Calculated properties

We ran optB86b-vdW on r2SCAN geometries on vacancy-assisted Ni migration in hafnium in P6₃/mmc (substitutional on the Hf site, paired with V_Hf) (remark: the same calculation in r2SCAN missed its lab check on differences between solutes) and found that its activation energy for diffusion including vacancy formation, thermal equilibrium vacancies is 2.90 eV and its activation energy of diffusion at a fixed vacancy concentration is 0.58 eV.
We ran PBEsol ΔSCF on r2SCAN geometries on N(O)–Hᵢ in cubic scandium oxide in Ia3̄ (charge 0, atom: Sc with 5 O at 2.11 to 2.14 Å, 1 N at 2.14 Å and 1 H at 2.18 Å, 2.1 Å from the defect) (remark: such values missed their lab check, which had only other elements) and found that its scandium 2p core-electron binding energy minus its value at the same site in the defect-free lattice is -0.33 eV and its ΔEB(Sc 2p) relative to the perfect-crystal Sc site average is -0.36 eV.
When a vanadium substitutional on Al in rhombohedral lanthanum aluminate (charge-state-specific ground-state geometry) is calculated with r²SCAN (remark: rough, as the host's stress is far from linear; not checked against measurements), the d(ET − EV)/dp, +1/0 level is 16 meV/GPa and the pressure coefficient of the (+1/0) transition level relative to the conduction band, as depth below the CBM is -22 meV/GPa.
We ran DLPNO-CCSD(T)/CBS//B3LYP-D4 plus ωB97M-V/SMD solvation on the reaction in water in which H₂O₂ oxidizes the Si–C bond of Si(OH)F₂-CH₃ (a molecular model of an organosilicate low-k material) (3 more waters included explicitly, 1 mol dm⁻³ etchant, oxidation proceeds stepwise) (remark: this method missed its lab check; the change with temperature is unreliable) and found that its log10(k_Eyring/s⁻¹) per bond at 80 °C with 1 mol/L etchant is -9.8.
When Pt(Al) in AlIn₃As₄ in P4̄3m (atomically ordered alloy) is calculated with HSE06, the distance between Pt and its nearest neighbor As in the +2 charge state is 2.41 angstrom, the distance of the Pt atom from the lattice site, charge +2 is 0.09 angstrom, the distance between Pt and its nearest neighbor As in the +1 charge state is 2.41 angstrom and the distance of the Pt atom from the lattice site, charge +1 is 0.23 angstrom.
We ran r²SCAN on Sc on Al's site next to a vacancy of N in wurtzite AlN in P63mc (in its lowest form at each charge) (remark: not checked against measurements) and found that its (-1/0) thermodynamic transition level above the valence band edge is 3.61 eV, its d(ET − EV)/dp, 0/-1 level is 8 meV/GPa and its pressure coefficient of the (0/-1) transition level relative to the conduction band, as depth below the CBM is 34 meV/GPa.
When Cu_5 cluster on the clean IrO₂(110) surface (putative global minimum, unreacted with the surface) is calculated with PBEsol (remark: the same calculation in r2SCAN+rVV10 missed its lab check; may include a change of the surface itself; the thin slab distorts), the energy per atom to break the cluster up completely into isolated adatoms on the surface is 0.52 eV, the binding energy of one atom to the rest of the adsorbed cluster, relative to an isolated adatom (positive if bound) is 0.46 eV, the excess energy per atom relative to the bulk metal is 0.41 eV, the Eb = (E_slab + n E_atom − E_cluster/slab)/n is 3.67 eV and the E_3 + E_2 − EN (adsorbed clusters, N the total number of atoms) is 0.62 eV.
When Si-doped γ-InSe (space group R3m), 6.25% Si on the In sublattice, 1.1×10²¹ cm⁻³ (bulk layered material, dopants in the neutral charge state, periodically repeated, on the site beside 3 Se and 1 In above the midplane of its layer (along z), pristine-host r2SCAN+rVV10 cell, 3m point symmetry, without SOC) is calculated with r2SCAN on r2SCAN+rVV10 geometries (remark: the same calculation in HSE06 missed its lab check; another form is close in energy, and other methods may prefer it), the theoretical doped-minus-undoped band gap difference using the host-like band edges is -0.255 eV.
We ran rev-vdW-DF2 on an ordered monolayer of the phosphonic acid C10H6F17O3P (R-PO(OH)2 → RPO3H* + ½ H2, R = 1H,1H,2H,2H-perfluorodecyl) on bare Pt(111) (2.5 molecules per nm², 1 per cell) and found that its number of tail bonds in the gauche conformation is 0 per cell, its average number of bonds formed with the substrate is 2 per molecule and its average O(molecule)–Pt(surface) bond distance is 2.15 angstrom.
When C(O)–Ti(Zr) in monoclinic zirconia (charge -1, spin 1/2, on the O site with 4 Zr at a mean 2.21 Å, about C1 symmetry, nucleus: O with 3 Zr at 2.12 to 2.21 Å and 1 Ti at 2.32 Å, 2.57 Å from the atom with the most spin) is calculated with HSE06 (remark: this charge is never the stable one), the local p-channel spin population (PAW-sphere projection) is 0.046 electrons.
We ran PBEsol on HSE06 geometries on Nb(Hf)–Sc(Hf) in monoclinic hafnium oxide in P2₁/c (charge +1, spin 1/2, about C1 symmetry, nucleus: Sc with 7 O at 2.12 to 2.28 Å, part of the defect, 2.19 Å from the atom with the most spin) and found that its Voronoi spin population of the atom is -0.007 electrons.
When H diffusion in the Rh bulk is calculated with rev-vdW-DF2 (remark: the same calculation in r2SCAN missed its lab check), the activation energy of diffusion, Ea, with any defect formation energy included is 0.39 eV.
When H₃O⁺-assisted cleavage of the Si–Ge bond by HF in water for the SiH₂(GeH₃)-GeH₃ cluster model of SiGe (associative mechanism, not the lowest pathway located, 3 additional explicit waters, preformed etchant complex at 1 mol/L) is calculated with r2SCAN-D4/SMD//B3LYP-D4 (remark: this method missed its lab check; rough, as a constrained structure stands in for a saddle; ωB97M-V's barriers for Ge and SiGe are far above those from measured etch rates), the effective activation Gibbs energy at 25 °C (maximum rise above the lowest preceding minimum, reactants included) is 135.8 kJ/mol.
We ran RPBE on an F interstitial located at the Sigma 5 (310)[001] symmetric tilt boundary in fluorite CoSi₂ (1 solute atom per 0.89 nm²) (remark: not checked against measurements) and found that its segregation energy from its most stable form, which pushes one Co off its site into an interstice, in bulk CoSi2 (negative if bound) (most stable site) is -1.36 eV.
We ran r2SCAN+rVV10 on the reaction NH3 → NH2* + H* (dissociative adsorption) on monolayer h-BN (simulation cell of area 1.35 nm²) (remark: charges from the smooth valence density) and found that its net Bader charge on the gas-derived atoms at the transition state is -0.14 e and its summed Bader charge of the atoms from the gas phase in the adsorbed-product state is -0.24 e.
When the reaction AlH3(N(CH3)3)* → AlH2(N(CH3)3)* + H* on Al-terminated Al3Ti(110) precovered with 17.9 Ti per nm² (A = 1.4 nm²) is calculated with optB88-vdW//rev-vdW-DF2 (remark: the same calculation in rev-vdW-DF2 missed its lab check on clean surfaces' barriers; the surface itself rearranges; the program warned about an electronic state), the transition-state energy referenced to the vapour-phase reactant is -4.14 eV and the transition-state destabilisation relative to the clean surface, both energies referenced to the gas (positive = less stable) is -2.87 eV.